| Compound | System | Method | Remark | Gallium-71 quadrupolar coupling C_Q [MHz] |
|---|---|---|---|---|
| amorphous InGaZnO4 (a-InGaZnO4) | Ga atom (bonded to 4 O; 3.52 Å from the defect) at an O vacancy (charge +2; the missing O was bonded to 1 Ga and 3 Zn; nearest metals Zn at 2.1 Å, Zn at 2.1 Å, Ga at 2.1 Å, Zn at 2.3 Å and Ga at 3.1 Å) | LAK on r²SCAN geometries | such values missed their lab check; a learned potential made the glass | 16.4 |